InZnLa4 (space group P4/mmm) by DFT (r2SCAN) => formation energy -0.29 eV per atom
GaHg2CsSe4 (space group I222) by SevenNet-0 (machine-learned potential) => volume 35.3 Å³ per atom
Mg2Cd2SSe3 (space group P3m1), -1% biaxial strain in the (11-20) plane by DFT (r2SCAN) => lattice constant a 4.217 Å, lattice constant c 13.59 Å, density 4.260 g/cm³, mean distance to the nearest neighbour 2.548 Å, shortest distance from Cd to its first shell of neighbours 2.559 Å, longest distance from Cd to its first shell of neighbours 2.651 Å
RuZr2Ta2 (space group I4/mmm), in the unit cell of Ta2Nb2Ru by DFT (PBEsol) => mean distance to the nearest neighbour 2.755 Å, mean distance from the Zr site to its 8 nearest neighbours 2.848 Å
Ca2SrBaO2Se2 (space group P3m1) by MACE-MPA-0 (machine-learned potential) => lowest optical phonon at the zone centre (negative if imaginary) 49.46 cm⁻¹
CdSr2O2ClBr (space group I4mm), in the unit cell of Sr2ZnO2ClBr by DD-PBE0 => theoretical band gap 2.84 eV
HgCdZn2S3Se (space group Pm) by RS-DDH => theoretical band gap 1.63 eV
RbCs3Sb2F10 (space group Amm2) by DFT (r2SCAN) => static dielectric constant 7.2
Al3In3P5Sb (space group P3m1) by PET-MAD-S 1.6 (machine-learned potential) (remark: without LO-TO splitting) => highest zone-center phonon 447 cm⁻¹
ScTi5 (space group P-62m) by hybrid DFT (HSE06) => volume 18.2 Å³ per atom
Al3NAs2 (space group I-4m2), +1.5% biaxial strain in the (001) plane by PET-MAD-S 1.6+D3(BJ) (machine-learned potential) => energy relative to the unstrained cell 3.543 meV/atom, mean in-plane stress, positive in tension 2.116 GPa
AlGa2InN2As2 (space group Pm), P = 6 GPa by hybrid DFT (HSE06) => volume 16.4 Å³ per atom
HfK2Cl4Br2 (space group I4/m) by DFT (PBEsol) => shear modulus (Hill average) 5.65 GPa, Young's modulus (Hill average) 14.45 GPa, elastic constant C11 17.62 GPa, elastic constant C12 4.62 GPa, elastic constant C13 8.42 GPa
CdMn2Si (space group P4/mmm) by hybrid DFT (HSE06) (remark: doubtful) => volume 17.0 Å³ per atom
Mn5Al (space group P4/mmm) by EV93 => magnetic moment 1.32 μB per atom
Ga2Li2SeTe3 (space group C2) by DFT (r2SCAN) => lowest optical phonon at the zone centre (negative if imaginary) 55.89 cm⁻¹, mean electronic relative permittivity 6.396, long-wavelength refractive index (mean over directions) 2.529
Mg4LaSi3 (space group P4/mmm) by mBEEF => density of states within about 0.2 eV of the Fermi level 0.289 states/eV per atom
CuNiSn (space group P4/nmm) by DFT (PBEsol) => bulk modulus 126 GPa
In2Si4O11 (space group P-1) by r2SCAN+D3(BJ) (remark: doubtful) => hole mass (harmonic mean over directions) 6.612 m_e
Cs2SeF2Br3Cl (space group Fmm2) by r2SCAN+D3(BJ)-ATM => formation energy -1.65 eV per atom
Au2MgCa (space group C2/m) by hybrid DFT (HSE06) => density of states within about 0.4 eV of the Fermi level 0.375 states/eV per atom
β-magnesium pyrovanadate, [100] axis strained by +1.6%, remaining dimensions unchanged by HISS => theoretical band gap 5.01 eV
Mo3RuCN (space group Imm2) by DFT (PBEsol) => formation energy -0.11 eV per atom
PtTi3Hf2 (space group R-3m) by WC (remark: doubtful: it includes the strain energy of another functional's geometry) => formation energy -0.44 eV per atom
Ag7CuGe (space group Imm2) by SevenNet-0 (machine-learned potential) => shear modulus (Hill average) 13.61 GPa, Young's modulus (Hill average) 38.88 GPa, highest zone-centre vibration of the computed cell 145.9 cm⁻¹, energy of mixing from Cu8Ge and Ag8Ge in the I4/mmm structure 29.07 meV/atom, Poisson's ratio (Hill average) 0.428, longitudinal speed of sound in a polycrystal 3.379 km/s
Ga2InPAs2 (space group P3m1) by PET-MAD-S 1.6 (machine-learned potential) => mean lattice thermal conductivity at 300 K 16.69 W/(m K), lattice thermal conductivity across the c axis at 300 K 18.73 W/(m K), lattice thermal conductivity along the c axis at 300 K 12.60 W/(m K), mean lattice thermal conductivity at 300 K with a single isotope of each element 16.86 W/(m K)
hafnium(IV) nitride (space group Fd-3m) by r2SCAN+D3(BJ) => formation energy -1.90 eV per atom
Sn2AuNi3 (space group P-3m1) by hybrid DFT (HSE06) => formation energy -0.18 eV per atom
ZnCd6S2Se5 (space group R3m) by MS-PBEl (remark: doubtful: it includes the strain energy of another functional's geometry) => formation energy -0.58 eV per atom
Ca2OPo (space group P4/nmm) by PET-MAD-S 1.6 (machine-learned potential) => shear modulus (Hill average) 25.58 GPa, Young's modulus (Hill average) 66.31 GPa, elastic constant C11 91.88 GPa, elastic constant C12 69.15 GPa, elastic constant C13 21.14 GPa, elastic constant C33 90.26 GPa
orthorhombic lanthanum yttrium oxide, P = 9 GPa by r2SCAN+D3(BJ)-ATM => volume 14.4 Å³ per atom
Ba3In2WO9 (space group P-3m1) by PET-OMat-S+D3(BJ) (machine-learned potential) => volume 14.8 Å³ per atom